{"compound": "substrate-free Hf₀.₅Zr₀.₅O₂ film 5 cation layers thick, cut parallel to the (-111) plane of the monoclinic P21/c crystal", "system": "layered Hf/Zr ordering, 4 adsorbed HF per face, 44 Å² surface cell", "method": "LDA on r²SCAN+rVV10 geometries", "remark": "not checked against measurements; sensitive to the arrangement of H", "absolute vacuum-level difference between the two surfaces [eV]": 0.03}